First-principles data

- rock salt AlN with Mg on 12.5% of the cation sites and W on 4.17% of the cation sites, stress-free, one quasi-random Al40Mg6W2N48 cell: r2SCAN+rVV10 Q_Bader(Al), mean 2.54 e, Q_Bader(Mg), mean 1.72 e, Q_Bader(W), mean 2.67 e, Q_Bader(N), mean -2.44 e
- zinc blende AlN with In on 4.17% of the cation sites and La on 4.17% of the cation sites, stress-free, one quasi-random Al44In2La2N48 cell: r2SCAN+rVV10 Q_Bader(Al), mean 2.49 e, Q_Bader(La), mean 1.79 e, Q_Bader(In), mean 1.51 e, Q_Bader(N), mean -2.42 e
- rock salt AlN with Ca on 6.25% of the cation sites and compensating vacancies on 2.08% of the N sites, stress-free, one quasi-random Al45Ca3N47 cell: r2SCAN+rVV10 Q_Bader(Al), mean 2.53 e, Q_Bader(Ca), mean 1.37 e, Q_Bader(N), mean -2.51 e
- layered hexagonal (held flat) AlN with Be on 12.5% of the cation sites and Hf on 12.5% of the cation sites, stress-free, one quasi-random Al36Be6Hf6N48 cell: r2SCAN+rVV10 Q_Bader(Al), mean 2.52 e, Q_Bader(Hf), mean 2.34 e, Q_Bader(Be), mean 1.74 e, Q_Bader(N), mean -2.40 e